| crystal | symmetry | case | functional | result |
|---|---|---|---|---|
| Ca3MgO4 | Pm-3m | - | HSE06 | cell volume per atom 12.9 Å^3/atom |
| Ru16O48N | P321, #150 | non-spin-polarized | r2SCAN | heat of formation -0.80 eV atom⁻¹ |